Compound, Case, Functional, Remark, "Mean ICOHP of the intact O–In back bonds before modification, for surface O bonded to 1 H of the added atoms [eV]", "Bond-averaged ICOHP for intact back bonds from surface O with 1 added H to neighboring In, after modification [eV]"
(111)-oriented bixbyite-phase In2O3 with HF adsorbed on its previously bare surface at an areal density of 5.1 nm⁻², 1.78 nm² cell, r2SCAN+rVV10, "a rebuilt layer, which a real surface needn't reach; from a provisional projection", -4.20, -2.96